{"formula": "Rb2NaCaF6", "sg": "Fm-3m, No. 225", "xc": "mBEEF", "formation energy from the elements [eV per atom]": -3.0}
{"formula": "CaMgBiH", "sg": "P4/nmm, No. 129", "xc": "PBEsol", "formation energy from the elements [eV per atom]": -0.6}